DFT results

r2SCAN run on Cl6 Cs1 Re1 in #148, (11-20) slab, 9.3 Å slab finished: largest atomic spin magnetic moment = 1.346 Bohr magnetons